DFT results

## amorphous InGaZnO4, O atom (neighbours Ga at 1.87 Å (which has 4 O), Zn at 1.89 Å (4 O), Zn at 1.96 Å (4 O); 2.54 Å from the defect) at an O vacancy (charge 0; the missing O was bonded to 1 In and 3 Zn; nearest metals In at 1.6 Å, Zn at 1.8 Å, Zn at 2.2 Å, Zn at 2.6 Å and In at 3.2 Å)
r2SCAN with a full core hole results
remark: such values missed their lab check; a learned potential made the glass
shift of the onset of the O K-edge absorption (relative to the same atom without the defect): 0.22 eV
shift of the centroid of the O K-edge absorption (relative to the same atom without the defect): 0.16 eV